Y2NiGeO6 (P21/c)
functional: r2SCAN+U shifted to the HSE06 gap
long-wavelength refractive index: 1.99
electronic dielectric constant: 3.95
n(589 nm): 2.02
long-wavelength birefringence: 0.030
refractive-index anisotropy at 589 nm: 0.032
Abbe number: 47